DFT results

Calculations on Pb diffusion in bulk fcc Rh with r2SCAN (remark: this method missed its lab check) yield an Em of the substitutional Pb–Rh vacancy pair of 1.94 eV.